DFT results

| Crystal | Case | Theory | Remark | Effective correlation energy U [eV] |
|---|---|---|---|---|
| N_O defect in a-In-Ga-O (In/Ga = 2/1) | O site with d(O–Ga) = 1.83 Å and d(O–In) = 2.11, 2.19 Å in the defect-free cell | HSE06 | a learned potential made the glass; not checked against measurements, and a related check on crystals missed; a single hole may be bound too weakly; one site in one model | 0.56 |
| an interstitial O2 molecule in amorphous In-Ga-Zn oxide (In:Ga:Zn = 1:2:1) | at a site beside a void where it rests at charge 0 as a triplet O2 molecule, with O bonded to no metal, and O bonded to no metal | HSE06 | a learned potential made the glass; not checked against measurements, and a related check on crystals missed; one site in one model | 0.39 |